Simulation summary

- am-InGaZnO4, Ga atom (bonded to 4 O; 3.67 Å from the defect) at an O vacancy (charge 0; the missing O was bonded to 1 In and 3 Zn; nearest metals Zn at 1.6 Å, Zn at 1.8 Å, In at 1.9 Å, Zn at 2.5 Å and Ga at 3.3 Å): r²SCAN (remark: not checked against measurements; a learned potential made the glass; with the core hole its sign may differ) initial-state Ga 1s core-level binding energy shift relative to the Ga average in the defect-free film -0.13 eV, initial-state Ga 1s core-level shift (CLS) from the same atom's binding energy in the pristine structure -0.02 eV
- β-Si3N4(0001) with 6.0 NH2 and 6.0 NH per nm², loss peak (mostly the scissor of NH2 bonded to Si) in the infrared difference spectrum (after less before, reacting groups only, field normal to the surface, 20 cm-1 line width) of the step N-H* + MoCl5 → N-MoCl4* + HCl, 1.5 nm² cell: r2SCAN+rVV10 (remark: not checked against measurements; the product may have lower forms) per-cell reduction in infrared intensity IIR, from peak height as a single-line equivalent 180 km/mol
- NbS (P-6m2), relaxed using the r2SCAN functional: LAK + Boltzmann transport with a constant mean free path (remark: the same calculation in r2SCAN missed its lab check) Hall carrier density at 295 K from the absolute value of the average Hall coefficient 6.29 ×10²² cm⁻³, Hall mobility per nm of mean free path at 295 K 1.21 cm²/(V s)
- otherwise H-terminated Si(001)-(2×1), reaction SiH2Cl* + H* → SiH2* + HCl(g) (elimination from an adsorbed fragment; the group's Cl leaves with the other site's H, and its Si atom bonds to that site) at neighbouring atoms of two dimers in one row (Ge-SiH2Cl and Ge-H), A = 2.36 nm² per surface cell: r2SCAN+rVV10 (remark: not checked against measurements) reaction energy ΔEr to the isolated products 1.87 eV, E_rxn, adsorbed final state, no desorption 1.66 eV, product desorption energy 0.21 eV
- unsupported ultrathin film of alpha-phase Al2O3 (corundum, R-3c) consisting of 12 cation layers parallel to (10-10), indexed with a = 4.8 Å, b = 4.8 Å, c = 13.0 Å, no adsorbates: r2SCAN+rVV10 (remark: not checked against measurements) mean cation q_Bader (cation layer 1 from the surface, two-face average) 2.49 e, mean cation q_Bader (cation layer 2 from the surface, two-face average) 2.51 e, mean cation q_Bader (cation layer 3 from the surface, two-face average) 2.51 e, mean cation q_Bader (cation layer 4 from the surface, two-face average) 2.52 e, mean cation q_Bader (cation layer 5 from the surface, two-face average) 2.52 e, mean cation q_Bader (cation layer 6 from the surface, two-face average) 2.52 e
- NiSi (Pnma), Mg on Si's site, rich limits set by the pure elements or spontaneous vacancies, ignoring other compounds: PBEsol on r2SCAN geometries (remark: not checked against measurements) dissolution energy of Mg from bulk Mg (Ni-rich) -0.34 eV, dissolution energy of Mg from bulk Mg (Si-rich) 0.84 eV
- gas-phase reaction GaMe2Et → GaMeEt + Me: a collision-limit estimate on CCSD(T)//PBE0-D3(BJ) (remark: not checked against measurements) log10(k∞,max/s⁻¹) at 200 °C -17.1, log10(k∞,max/s⁻¹) at 300 °C -11.0, log10(k∞,max/s⁻¹) at 400 °C -6.7
- gaseous TiI2, name: titanium diiodide: ωB97M-V//ωB97X-D3(BJ) (remark: a ground state's spin is unsure) ΔE_relax (anion, neutral geometry → anion geometry) -0.21 eV